With r²SCAN+rVV10, we obtain for K3SnBS5 (Cm) an elastic shear modulus of 6 GPa and a modulus of elasticity in tension of 16 GPa.